PBEsol with a finer k-mesh on r2SCAN+rVV10 geometries run on a shorted capacitor of polar (Pca21) Hf0.5Zr0.5O2 (001) between Mo(110) electrodes, 8 cation planes thick, ordered alloy, bcc Mo strained to fit the film, abrupt single-domain model, polarization counted from cubic fluorite, polarized from bottom to top, with one O vacancy between cation planes 3 and 4 from the bottom, on a site that is threefold in the bulk, one per 79 Å², neutral cell (remark: not checked against measurements; the defect is spread over several sites; includes a change in the film far from the defect) finished: uncorrected vacancy formation energy referenced to O₂ at 0 K = 5.75 eV